* monoclinic HfO2 (P21/c), F on O's site next to Nb on Hf's site, charge +1, spin 1/2, on the O site with 3 Hf at a mean 2.08 Å, about C1 symmetry, nucleus: F with 2 Hf at 2.13 to 2.25 Å and 1 Nb at 2.22 Å, part of the defect, 2.22 Å from the atom with the most spin: DD-PBE0 on HSE06 geometries isotropic ¹⁹F hyperfine coupling a 6.22 MHz, axial ¹⁹F hyperfine coupling b (A∥ = a + 2b) 22.9 MHz, net spin on the atom (in its Voronoi cell) 0.034 electrons
* ZB gallium arsenide, Ti replacing Ga, charge -1, 2 unpaired electrons, no free-carrier scattering: PBEsol (partly with r2SCAN force constants) + T-matrix and Boltzmann transport (remark: the same calculation in r2SCAN missed its lab check on dopants that give free carriers; the defect's scattering is probably a little low; leaves out scattering by the defect's spin or reorientation; from a small supercell, whose images affect the defect strongly; the force constants are rough; sensitive to a small gap between the defect's levels) threshold defect concentration (lowering the lattice thermal conductivity at 300 K by 10%) 1e+19 cm⁻³, threshold defect concentration (lowering the lattice thermal conductivity at 300 K by 50%) 2.2e+20 cm⁻³
* 4H-silicon carbide (P63mc), Mg–P complex (Mg_Si–P_C), 4H polytype, charge +1, spin 1, on the quasi-cubic site of C and the quasi-cubic site of Si, about Cs symmetry, nucleus: Si with 4 C at 1.86 to 1.92 Å, 1.89 Å from the atom with the most spin, mean of 2 alike: hybrid DFT (HSE06) net spin on the atom (in its Voronoi cell) 0.012 electrons, net s spin on the atom (in its PAW sphere) -0.003 electrons, net p spin on the atom (in its PAW sphere) -0.003 electrons, net d spin on the atom (in its PAW sphere) 0.011 electrons
* stibnite antimony trisulfide, interstitial W atom, in the growth that favours it most, with chemical potentials relative to the elements of -1.68 eV for W: r2SCAN+rVV10 with HSE06 band edges (remark: a lower state may be missing; not checked against measurements) formation energy with Fermi level at valence band top (charge +5) -1.27 eV, formation energy with Fermi level at valence band top (charge +4) -0.40 eV, formation energy with Fermi level at valence band top (charge +3) 0.48 eV, formation energy with Fermi level at valence band top (charge +1) 2.69 eV, formation energy with Fermi level at valence band top (charge 0) 3.77 eV, formation energy with Fermi level at valence band top (charge -1) 5.21 eV
* perovskite-type BaZrO3 with 2 Gd and 1 vacancy, both on the Ba sublattice, per 8 formula units, lowest arrangement found, stress-free, space group Pmm2: DD-PBE0 on r2SCAN+rVV10 geometries (remark: not checked against measurements; 4f levels left out) calculated band gap 5.43 eV
* cubic scandium oxide, Er replacing Sc, on the 24d site with 6 O neighbours at a mean 2.12 Å: DD-RSH-CAM (remark: this charge state isn't settled) distance from the Er atom to its nearest neighbour, O (charge +2) 2.16 Å, displacement of the Er atom from the lattice site (charge +2) 0.17 Å, distance from the Er atom to its nearest neighbour, O (charge +1) 2.17 Å, displacement of the Er atom from the lattice site (charge +1) 0.02 Å, distance from the Er atom to its nearest neighbour, O (charge 0) 2.18 Å, displacement of the Er atom from the lattice site (charge 0) 0.03 Å
* pseudomorphic Si0.5Ge0.5 on Si(001), Ge atom (bonded to 4 Si at 2.39 to 2.40 Å; 3.8 Å from the defect's centre; 0.7 Å into the Si0.5Ge0.5 from the interface) at a Si vacancy (charge -1; spin moment 1 μB; 3.5 Å into the Si0.5Ge0.5 from the interface) in a stack: hybrid DFT (HSE06) (remark: one small model of the interface) intrinsic-atomic-orbital (IAO) charge of Ge (ground state) -0.09 e
* amorphous Ga-Zn-O with Ga:Zn = 1:1, O atom (bonded to 2 Ga and 1 Zn; 2.62 Å from the defect) at interstitial H (charge -1; as a hydroxyl; nearest metals Zn at 2.2 Å, Zn at 2.5 Å, Ga at 2.7 Å, Ga at 2.8 Å and Ga at 3.0 Å): HSE06 on r2SCAN geometries (remark: such values missed their lab check; a learned potential made the glass; metals trap two of the electrons) quadrupole coupling C_Q of ¹⁷O 5.01 MHz
* polar-oriented GaN with Si3N4 overlayers, N atom (bonded to 2 Si at 1.68 to 1.72 Å and 1 Ga at 1.91 Å; 2.7 Å from the defect's centre; 1.1 Å into the amorphous Si3N4 from the interface at the Ga face (0001) of GaN) at an N dangling bond (backed by two Si and one Ga) (charge -1; 1.2 Å into the amorphous Si3N4 from the interface at the Ga face (0001) of GaN) in a stack: PBEsol ΔSCF on HSE06 geometries (remark: atoms' shifts narrowly missed their lab check; one small model of the interface) core-level N 1s binding-energy shift (relative to the same atom without the defect) -0.70 eV, initial-state part of the N 1s shift (relative to the same atom without the defect) -0.67 eV, final-state (screening) part of the N 1s shift (relative to the same atom without the defect) -0.03 eV
* Hf(NEtMe)4 adsorbed on GaN(0001), with NH2 on three in four of the top Ga atoms and NH3 on the rest, coverage 0.95 per nm², intact: ωB97M-V//r2SCAN+rVV10 (remark: not checked against measurements; the slab has an unscreened polarization field) adsorption energy (negative if bound) -1.03 eV
* amorphous In-Zn-O with In:Zn = 1:1, O atom (bonded to 3 In and 1 Zn; 2.97 Å from the defect) at interstitial H (charge +1; as a hydroxyl; nearest metals In at 2.6 Å, In at 2.7 Å, In at 2.7 Å, In at 2.8 Å and In at 2.9 Å): LAK on r2SCAN geometries (remark: such values missed their lab check; a learned potential made the glass) quadrupole coupling C_Q of ¹⁷O 1.77 MHz
* a-In–Ga–Zn–O with cation ratio In:Ga:Zn = 1:4:1, Ga atom (bonded to 4 O at 1.81 to 1.92 Å), defect-free, quenched sample 6: DFT (r2SCAN) (remark: such values missed their lab check; a learned potential made the glass; the sign means little, as η is near 1) quadrupole coupling C_Q of ⁷¹Ga -17.3 MHz, field-gradient asymmetry η 0.91
* P42/nmc tetragonal HfO2 containing 6.25% scandium and 6.25% phosphorus on the metal sites, stress-free, one quasi-random Hf28Sc2P2O64 cell: DFT (PBEsol) (remark: not checked against measurements; the tetragonal cell is distorted, and is tetragonal only on average) shortest edge of the pseudocubic cell 5.044 Å, middle edge of the pseudocubic cell 5.068 Å, longest edge of the pseudocubic cell 5.159 Å
* amorphous In-Ga-O with In:Ga = 1:2, O atom (bonded to 1 In and 2 Ga; 3.12 Å from the defect) at an O vacancy (charge +2; the missing O was bonded to 3 In and 1 Ga; nearest metals In at 2.3 Å, In at 2.3 Å, Ga at 2.5 Å, In at 2.9 Å and Ga at 3.6 Å): HSE06 on r2SCAN geometries (remark: such values missed their lab check; a learned potential made the glass; includes a lasting rearrangement of the glass) quadrupole coupling C_Q of ¹⁷O 4.44 MHz
* zirconium silicate (I41/amd), Ta_i diffusion, path: the lowest for long-range travel along one line, charge +2: hybrid DFT (HSE06) (remark: the supercell may bias an open shell's anisotropy; not checked against measurements) lowest principal value of the saddle's elastic dipole less the ground state's orientation average (positive if it expands the crystal) -9.5 eV, middle principal value of the saddle's elastic dipole less the ground state's orientation average (positive if it expands the crystal) 2.2 eV, highest principal value of the saddle's elastic dipole less the ground state's orientation average (positive if it expands the crystal) 7.9 eV
* (NH2 + H)/Si(100)-(2×1) with one pair on every dimer and all pairs oriented alike along the row, band of the Si-H stretch of SiH bonded to three Si (one mode per cell) at the reacting site after the step N-H* + Hf(NEtMe)4 → N-Hf(NEtMe)3* + HNEtMe, 1.2 nm² cell: rev-vdW-DF2 (remark: the product may have lower forms) mean length of the stretching bonds 1.503 Å